With SevenNet-l3i5 (machine-learned potential), we obtain for CdMg2Zn2Se5 in R3m a K_0 of 47 GPa. Calculations on Ru2Co3Ag in P4/mmm with GGA-PBEsol (remark: doubtful) yield a K_0 of 215 GPa. Calculations on La3CuAl3Ge2 in P-62m with PET-MAD-S 1.6 (machine-learned potential) yield a K_0 of 67 GPa. Calculations on Li2LaYSe4 in P2/m with GGA-PBEsol yield a K_0 of 43 GPa. Calculations on NaLi2MoF6 in R-3 with MACE-MPA-0 (machine-learned potential) yield a K_0 of 50 GPa. Calculations on InGaAl4P2Sb4 in Cm with GGA-PBEsol yield a K_0 of 59 GPa. With GGA-PBEsol, we obtain for CaNb2O6 in C2/m a K_0 of 100 GPa. Calculations on In6AlP7 in I-4m2 with PET-MAD-S 1.6 (machine-learned potential) yield a K_0 of 67 GPa. Calculations on ordered ZnS0.8Te0.2 in I-4m2 with PET-OMAD-S (machine-learned potential) yield a K_0 of 69 GPa. With GGA-PBEsol, we obtain for VNb3 in P4/mmm a K_0 of 183 GPa. With PET-OMAD-S (machine-learned potential), we obtain for BaCdAl in I4/mmm a K_0 of 27 GPa. With BEEF-vdW, we obtain for Sc4Sb3Se in Pm-3m a K_0 of 65 GPa.